silver lanthanum cadmium fluoride (AgLaCdF₆) in P6̄; GGA-PBEsol; average electron effective mass 0.47 mₑ
intermetallic Hf₂Al in I4/mcm, (100) facet, thickness t = 6.8 Å; HSE (remark: doubtful: it includes the strain energy of another functional's geometry); specific surface energy 2.17 J m-2